Compound & System & Theory & Remark & Result \\
\hline
Li_i in a-SiCN:H ([H] = 21 at.%) & q = +1 e, averaged over the simulation cells & r2SCAN & not checked against measurements; the glass is a bond-switching model; the guest binds to a flaw of the glass in some cells & energy barrier to migrate 10 Å from the most stable site 1.37 eV \\
amorphous SiO$_{2}$ film surface with an areal OH density of 4.1/nm² & reaction O-H* + MoCl5 → O-MoCl4* + HCl at a full inhibitor layer of (tert-butyl)(dimethylamino)dimethylsilane (bound by SiMe2(tBu)(NMe2) + H* → SiC6H15* + C2H7N; 2.1 per nm²), cell footprint 1.45 nm² & r2SCAN+rVV10 & one patch of a glass that a learned potential made; the slab has a lower form & reacting H-Cl distance at the transition state 1.86 Å; reacting Mo-O distance at the transition state 1.97 Å; shortest reacting O–H distance at the TS (of 3) 1.00 Å; reacting O-H distance at the transition state, longest of 3 1.74 Å; reacting Mo-Cl distance at the transition state 2.47 Å \\